Computed values

According to HSE06 ΔSCF on r2SCAN+rVV10 geometries, a C atom (in C5H7HfO2; bonded to H, 2 C and Hf; one of 5 alike) of the adsorbed product of the step O-Hf(C5H5)(NMe2)(OH)* + H2O → O-Hf(C5H5)(OH)2* + HNMe2 (earlier: HfCp(NMe2)3 binds at O-H and loses NMe2 as HNMe2, then H2O replaces the grafted group's NMe2 with OH, releasing HNMe2) on SiO₂(101) (α-cristobalite, single SiOH: 4.9 nm⁻²) (surface coverage 0.61 nm⁻²) (remark: its lab check passed, but had no case like this; the product may have lower forms) has a core-level C 1s binding energy (from the vacuum level of the adsorbate-free surface, calibrated to one measured line) of 290.62 eV.